Compound	Case	Method	Phenolic O–Hf bond distance [Å]	Distance from the Hf center to the coordinated carboxyl oxygen [Å]	Shortest Hf–OH2 bond length [Å]	Maximum Hf–O distance to coordinated water [Å]
[Hf(C<sub>7</sub>H<sub>4</sub>O<sub>3</sub>)(H<sub>2</sub>O)<sub>6</sub>]²⁺(aq)	square antiprismatic, singlet, ligand bound by 1 carboxyl O and 1 phenolic O; ligand, in any protonation state: salicylate	B3LYP-D4/C-PCM with no outer waters	2.018	2.091	2.243	2.346